r2SCAN predicts that monoclinic (P21/c) HfO2 with Ce on 12.5% of the cation sites (clamped to the polar phase's (001) plane at -2% biaxial strain, in its own lowest orientation, one quasi-random Hf28Ce4O64 cell) (remark: not checked against measurements; the monoclinic phase is strongly distorted) has an energy above the polar Pca2_1 film of -19.8 meV per formula unit.
r2SCAN gives antipolar orthorhombic (Pbca) Hf0.5Zr0.5O2 with Ga on 12.5% of the cation sites and compensating vacancies on 3.12% of the O sites (clamped to the polar phase's (001) plane at 0% biaxial strain, in its own lowest orientation, one quasi-random Hf14Zr14Ga4O62 cell) (remark: not checked against measurements) an energy above the polar Pca2_1 film of 29.5 meV per formula unit.
r2SCAN+rVV10 predicts that (Al, Ta):HfO2, antipolar orthorhombic Pbca, Al/(all cations) = 6.25%, Ta/(all cations) = 6.25% (Hf28Al2Ta2O64 SQS supercell, one configuration, matched to the polar phase's (001) plane at 0% biaxial strain, own lowest-energy orientation) (remark: not checked against measurements) has an energy above the polar Pca2_1 film of 6.9 meV per formula unit.
HSE06 on r2SCAN+rVV10 geometries predicts that ZrO2, polar orthorhombic phase (Pca21) (pinned to the (011) surface mesh of the polar phase at +2% biaxial strain, own lowest-energy film orientation) (remark: not checked against measurements) has an energy above the polar Pca2_1 film of 0.0 meV per formula unit.